DFT results

Compound; Symmetry; Case; Method; Remark; Result
InGa2P3; R3; -; PBE+D3(BJ); -; hole effective mass mh* harmonically averaged over directions 0.224 m₀
Ge1 O6 Si2; C2; biaxial ε∥ = +0.5%, (100) plane; AM05; doubtful; hole effective mass mh* harmonically averaged over directions 3.572 m₀
hexagonal cesium magnesium chloride; -; -; PBE; -; hole effective mass mh* harmonically averaged over directions 2.320 m₀
Ag1 B1 P2 S6; -; two-dimensional crystal; r2SCAN+rVV10; -; hole effective mass mh* harmonically averaged over directions 0.821 m₀
In1 N6 Sc5; P2/m; -; PBEsol; -; hole effective mass mh* harmonically averaged over directions 0.431 m₀
ordered Ge0.5Si2.5N4; I-4; biaxial ε∥ = +3%, (100) plane; r2SCAN+D3(BJ)-ATM; doubtful; hole effective mass mh* harmonically averaged over directions 1.371 m₀
AlVO4; P-421m; -; PBE; -; hole effective mass mh* harmonically averaged over directions 2.544 m₀
Mo2 S2 Se1 Te1; P3m1; biaxial ε∥ = +1%, (0001) plane; r2SCAN+rVV10; doubtful: the gap is so narrow that the bands may be inverted; hole effective mass mh* harmonically averaged over directions 0.895 m₀
ordered AlP0.75As0.25; P-4m2; biaxial ε∥ = +2.25%, (001) plane; LDA+SOC; -; hole effective mass mh* harmonically averaged over directions 0.291 m₀
Ge2SSe; -; sheet, +1.2% biaxial strain in its plane; revTPSS; -; hole effective mass mh* harmonically averaged over directions 0.378 m₀
potassium tetrafluorogallate; I-4m2; -; LDA; -; hole effective mass mh* harmonically averaged over directions 3.293 m₀
tantalum pentoxide; Pbam; -; mBJ; doubtful; hole effective mass mh* harmonically averaged over directions 5.438 m₀
ordered GaP0.2As0.8; R3m; -; r2SCAN+D3(BJ); -; hole effective mass mh* harmonically averaged over directions 0.116 m₀
Ca1 Ge1 Hg1 Se3; P-6; -; LDA; -; hole effective mass mh* harmonically averaged over directions 0.771 m₀
cubic barium stannate; -; +0.5% uniaxial deformation along [001]; PBEsol; doubtful; hole effective mass mh* harmonically averaged over directions 0.971 m₀
Se1 Te1 W1; -; two-dimensional crystal, +2% equibiaxial in-plane strain; rev-vdW-DF2; doubtful; hole effective mass mh* harmonically averaged over directions 3.225 m₀
Al6 As1 Sb5; Cm; -; r2SCAN; -; hole effective mass mh* harmonically averaged over directions 0.220 m₀
Ge1 O3 Zn2; C2; lattice fixed to that of CdZn2O3; PBE; doubtful; hole effective mass mh* harmonically averaged over directions 3.579 m₀
As1 Ba1 Cd1 F1; P4/nmm; +1% uniaxial deformation along [001]; rev-vdW-DF2; -; "hole effective mass mh* harmonically averaged over directions 0.355 m₀; energy relative to the unstrained structure 0.294 meV per atom; uniaxial tensile stress (negative in compression) 0.399 GPa"
LiAlTe2; I-42d; -; PBE; -; hole effective mass mh* harmonically averaged over directions 0.417 m₀
Cl4 Cs6 O1; R-3c; -; r2SCAN; doubtful; hole effective mass mh* harmonically averaged over directions 5.925 m₀
Cd1 Li6 O4; P4_2/nmc; lattice fixed to that of Li6ZnO4; SCAN; -; hole effective mass mh* harmonically averaged over directions 1.931 m₀
Ba2 La1 Nb1 O6; C2/m; biaxial ε∥ = -0.8%, (010) plane; PBEsol; doubtful; hole effective mass mh* harmonically averaged over directions 1.447 m₀
alumina; Pna2_1; biaxial ε∥ = +1.2%, (010) plane; r2SCAN; -; "hole effective mass mh* harmonically averaged over directions 2.757 m₀; energy relative to the unstrained structure 3.063 meV per atom; average of the two in-plane principal stresses (tension taken as positive) 4.818 GPa"